DFT results

The etch step (*Ge)GeCl3 + HF(g) + H2O(g) → *GeH + GeCl3F(g) + H2O(g) (HF breaking the last Ge-Ge back bond, with H2O as the proton's relay) on H-terminated Ge(111) (one H per surface Ge atom) (1.25 nm² cell) was studied in HSE06-D3(BJ)//r2SCAN+rVV10 (remark: its k-points omit Γ, so the gap may be too wide), where its computed electronic gap of the starting thin slab model, counting surface states equals 1.82 eV, its E_HOMO − E_vac of the slab before reaction equals -5.52 eV, its lowest unoccupied level of the slab relative to the vacuum level before reaction equals -3.70 eV, its computed thin-slab energy gap at the reaction saddle point, taking surface states into account equals 1.18 eV, its computed electronic gap of the thin product slab (surface states included, no gas-phase products present) equals 1.82 eV and its E_HOMO of the reacted slab (E_vac = 0, any gas product removed) equals -4.86 eV. The reaction Zr(NMe2)4 → Zr(NMe2)3* + NMe2* (dissociative adsorption) on clean anatase-TiO2(101) (1.16 nm² cell) was studied in HSE06-D3(BJ)//r2SCAN+rVV10, where its computed E_gap (thin slab, incl. surface states, before reaction) equals 4.04 eV, its E_HOMO − E_vac of the slab before the reaction step equals -8.58 eV, its slab LUMO energy relative to vacuum before the reaction step equals -4.54 eV and its computed electronic gap of the thin slab model with its surface states after reaction and before any product desorbs equals 2.14 eV. Within HSE06-D3(BJ)//r2SCAN+rVV10, the etch step (*O)2SiF2 + HF(g) + H2O(g) → (*O)SiF3 + *OH + H2O(g) (HF breaking the Si-O back bond, with H2O as the proton's relay) on α-quartz SiO2(0001) with 9.7 F per nm² (1.44 nm² cell) (remark: one edge is a state of the slab's back; the saddle may be that of another motion) is found to have a computed thin-slab energy gap at the reaction saddle point, taking surface states into account of 7.66 eV. The etch step (*N)2(*NH)Si(NH2) + HF(g) + NH3(g) → (*N)2SiF(NH2)···*NH2 + NH3(g) (HF adding across the Si-N back bond (to *NH), with NH3 as the proton's relay) on amorphous Si3N4 slab bearing 4.3 NH2 and 4.3 NH per square nanometer of surface (at the Si that starts bonded to N at 1.71, N at 1.71, N at 1.81 and N at 1.85 Å, 1.16 nm² cell) was studied in r2SCAN+rVV10 (remark: one patch of a glass that a learned potential made; one site of one small amorphous model; the surface is metastable, as it has a lower form), where its computed electronic gap of the starting thin slab model, counting surface states equals 3.74 eV. Within HSE06-D3(BJ)//r2SCAN+rVV10, the etch step SF4(g) → F (on 1 Mg) + SF3 (on 2 Mg and 1 O), with the surface's Mg-O parted (SF4 breaking its S-F bond) on uncovered MgO (100) crystal face (1.41 nm² cell) (remark: the saddle covers only a later part of the step) is found to have a computed thin-slab energy gap at the reaction saddle point, taking surface states into account of 4.65 eV. Within r2SCAN+rVV10, the reaction Bi(CH3)3(g) → Bi(CH3)2* + CH3* (dissociative adsorption; Bi(CH3)2 goes to the P atom and CH3 to the Ga atom) at two bonded surface atoms (bare Ga and bare P) on clean (110) surface of GaP (1.25 nm² cell) (remark: its k-points omit Γ, so the gap may be too wide) is found to have a computed E_gap (thin slab, incl. surface states, before reaction) of 1.87 eV, a computed E_LUMO − E_HOMO of the thin slab in the TS configuration (surface states counted) of 1.30 eV and a computed electronic gap of the thin slab model with its surface states after reaction and before any product desorbs of 1.87 eV. Within HSE06-D3(BJ)//r2SCAN+rVV10, the reaction O-H* + (O)2Zr(NEtMe)2* → (O)3Zr(NEtMe)* + HNEtMe (later ligand exchange; following O-H* + Zr(NEtMe)4 → O-Zr(NEtMe)3* + HNEtMe and then O-H* + O-Zr(NEtMe)3* → (O)2Zr(NEtMe)2* + HNEtMe; the grafted Zr is bonded to four O of the surface) on hydroxylated monoclinic ZrO2(-111), with 4.5 bridging OH per nm² (1.33 nm² cell) (remark: may be largely strain) is found to have a computed final-state band gap E_g of the thin slab (with surface states, without any gas-phase product) of 4.20 eV, a post-reaction HOMO level of the slab relative to E_vac (any gaseous by-product removed) of -5.76 eV and a lowest unoccupied energy level of the product slab with respect to vacuum, without any gaseous by-product of -1.56 eV. Within HSE06-D3(BJ)//r2SCAN+rVV10, the reaction SiH3* → SiH2* + H* (further dissociation; following SiH3(NiPr2) → SiH3* + NiPr2*; the grafted Si is bonded to one O of the surface) on clean monoclinic HfO2(-111) (1.31 nm² cell) is found to have a computed E_gap (thin slab, incl. surface states, before reaction) of 3.64 eV, an E_HOMO − E_vac of the slab before the reaction step of -5.26 eV, a slab LUMO energy relative to vacuum before the reaction step of -1.62 eV, a computed E_LUMO − E_HOMO of the thin slab in the TS configuration (surface states counted) of 3.61 eV and a computed electronic gap of the thin slab model with its surface states after reaction and before any product desorbs of 3.47 eV. Within HSE06-D3(BJ)//r2SCAN+rVV10, the etch step (*Si)2SiBr2 + HBr(g) → (*Si)SiBr3 + *SiH (HBr breaking the Si-Si back bond; once the site has reacted with 1 HBr) on H-terminated Si(111) (one H per surface Si atom) (1.15 nm² cell) (remark: its k-points omit Γ, so the gap may be too wide) is found to have a computed electronic gap of the starting thin slab model, counting surface states of 1.90 eV, an E_HOMO − E_vac of the slab before reaction of -5.64 eV and a lowest unoccupied level of the slab relative to the vacuum level before reaction of -3.73 eV. The etch step *AlF + *N + HF(g) + H2O(g) → *AlF-F + *N-H + H2O(g), where F is shared with Al (HF splitting its H-F bond over AlF and N, with H2O as the proton's relay) on AlN(10-10) with each surface Al terminated by one F and each surface N by one H (0.93 nm² cell) was studied in HSE06-D3(BJ)//r2SCAN+rVV10, where its computed electronic gap of the starting thin slab model, counting surface states equals 6.05 eV, its E_HOMO − E_vac of the slab before reaction equals -9.18 eV, its lowest unoccupied level of the slab relative to the vacuum level before reaction equals -3.14 eV, its computed electronic gap of the thin product slab (surface states included, no gas-phase products present) equals 6.03 eV, its E_HOMO of the reacted slab (E_vac = 0, any gas product removed) equals -9.33 eV and its vacuum-aligned lowest unoccupied level of the product slab, free of gaseous products equals -3.30 eV. Within HSE06-D3(BJ)//r2SCAN+rVV10, the etch step *Ga + *AsH2 + HBr(g) → *Ga-Br + AsH3(g) (HBr turning AsH2 into AsH3; once the site has reacted with 2 HBr) on uncovered GaAs (110) crystal face (1.35 nm² cell) (remark: its k-points omit Γ, so the gap may be too wide) is found to have a computed electronic gap of the starting thin slab model, counting surface states of 2.07 eV, an E_HOMO − E_vac of the slab before reaction of -6.02 eV, a lowest unoccupied level of the slab relative to the vacuum level before reaction of -3.95 eV, a computed thin-slab energy gap at the reaction saddle point, taking surface states into account of 2.08 eV, a computed electronic gap of the thin product slab (surface states included, no gas-phase products present) of 1.98 eV and an E_HOMO of the reacted slab (E_vac = 0, any gas product removed) of -6.28 eV. A neutral Be atom on Al's site in clean (11-20) surface of AlN (1.07 nm² cell) was studied in HSE06-D3(BJ)//r2SCAN+rVV10 (remark: includes a rearrangement of the surface; its k-points omit Γ, so the gap may be too wide), where its computed slab energy gap with beryllium in the top atomic layer equals 1.51 eV, its HOMO energy of the slab with Be in the top atomic layer vs. vacuum equals -6.16 eV, its slab LUMO energy with Be in the top atomic layer, vacuum-referenced equals -4.65 eV, its computed electronic gap of the thin slab, surface states included, with Be in the second layer equals 1.58 eV, its energy of the highest occupied slab level, Be in the second atomic layer, vacuum-referenced equals -6.26 eV and its LUS of the slab with Be in the second atomic layer vs. E_vac equals -4.68 eV. The etch step (*Ge)2(*GeH)Si(OH) + H2O(g) → (*Ge)(*GeH)Si(OH)2 + *GeH (H2O breaking the Si-Ge back bond) on (OH + H)/Si0.5Ge0.5(100) (one Si–OH and one Ge–H per dimer, alternate sides of the row) (at the Si that starts bonded to O at 1.66, Ge at 2.38, Ge at 2.39 and Ge at 2.46 Å, whose 2.39 Å bond breaks, 1.22 nm² cell) was studied in HSE06-D3(BJ)//r2SCAN+rVV10 (remark: its k-points omit Γ, so the gap may be too wide; one random arrangement of the alloy), where its computed electronic gap of the starting thin slab model, counting surface states equals 1.89 eV, its E_HOMO − E_vac of the slab before reaction equals -4.99 eV, its lowest unoccupied level of the slab relative to the vacuum level before reaction equals -3.10 eV, its computed thin-slab energy gap at the reaction saddle point, taking surface states into account equals 1.61 eV and its computed post-reaction thin-slab bandgap (products adsorbed, surface states included) equals 1.99 eV. The reaction O-SiMe2(NMe2)* + H2O → O-SiMe2(OH)* + HNMe2 (co-reactant's ligand exchange; following O-H* + SiMe2(NMe2)2 → O-SiMe2(NMe2)* + HNMe2; the grafted Si is bonded to one O of the surface) on OH-functionalized amorphous InGaZnO4 (6.9 groups/nm²) (1.16 nm² cell) was studied in r2SCAN+rVV10 (remark: one patch of a glass that a learned potential made), where its computed E_gap (thin slab, incl. surface states, before reaction) equals 1.84 eV and its computed final-state band gap E_g of the thin slab (with surface states, without any gas-phase product) equals 1.80 eV.